Ca2Mg3CdN4 (P3m1) by r2SCAN+rVV10 => mass per unit volume 3.93 g/cc, energy above the convex hull of competing phases 68 meV/atom, cohesion energy 3.85 eV per atom
Ba2MnRb5Si2 (Amm2, No. 38) by r2SCAN => mass per unit volume 2.34 g/cc, energy above the convex hull of competing phases 42 meV/atom, cohesion energy 2.23 eV per atom, density of states at the Fermi level 0.56 per eV per atom
MgCdS2 (F-43m) by r2SCAN => mass per unit volume 3.47 g/cc, energy above the convex hull of competing phases 20 meV/atom, cohesion energy 3.40 eV per atom
CdCo4SnTi2 (R-3m, No. 166) by PBEsol => mass per unit volume 8.77 g/cc, density of states at the Fermi level 0.32 per eV per atom
Be2FeH6 (P-31m, No. 162), nonmagnetic calculation by r2SCAN => mass per unit volume 2.66 g/cc, cohesion energy 2.69 eV per atom
B3IrRh6 (Cmc21, No. 36) by r2SCAN => mass per unit volume 11.99 g/cc, energy above the convex hull of competing phases 43 meV/atom, density of states at the Fermi level 0.96 per eV per atom
FeNb2O8Sc (P2/c, No. 13) by r2SCAN+U => mass per unit volume 5.09 g/cc, energy above the convex hull of competing phases 0 meV/atom
CuMg2Mn3O8 (C2/m, No. 12) by r2SCAN => mass per unit volume 4.57 g/cc, energy above the convex hull of competing phases 81 meV/atom, cohesion energy 4.94 eV per atom
Ba3Ge4Rh4 (I-43m, No. 217) by PBE => mass per unit volume 7.44 g/cc, cohesion energy 4.59 eV per atom, density of states at the Fermi level 0.54 per eV per atom
CaO4Ti2 (Cmcm, No. 63), nonmagnetic calculation by r2SCAN+U => mass per unit volume 4.39 g/cc, density of states at the Fermi level 0.382 per eV per atom
BI6Tl2 (I-42m, No. 121) by r2SCAN => mass per unit volume 4.98 g/cc, energy above the convex hull of competing phases 18 meV/atom, cohesion energy 2.36 eV per atom
EuN2O3P2 (C2, No. 5) by r2SCAN => mass per unit volume 4.75 g/cc, energy above the convex hull of competing phases 76 meV/atom, cohesion energy 5.33 eV per atom
Ba4Fe4O11 (Cm, No. 8) by r2SCAN => mass per unit volume 5.93 g/cc, cohesion energy 5.35 eV per atom
AlO6Os2 (P21/m, No. 11) by r2SCAN => mass per unit volume 9.41 g/cc, energy above the convex hull of competing phases 238 meV/atom, cohesion energy 5.55 eV per atom, density of states at the Fermi level 0.28 per eV per atom
CoLi2Ni3O8 (Cm, No. 8) by r2SCAN+U => mass per unit volume 4.83 g/cc, energy above the convex hull of competing phases 109 meV/atom
Ag2HgO2 (P41212, No. 92) by r2SCAN => mass per unit volume 9.19 g/cc, energy above the convex hull of competing phases -19 meV/atom, cohesion energy 2.65 eV per atom